First-principles data

compound; space group; functional; result
InAl2NAs2; Cm; PBEsol; volume 19 Å³/atom
CaMgAsI; R-3m; r²SCAN+D3(BJ); mean electron effective mass 0.44 m_e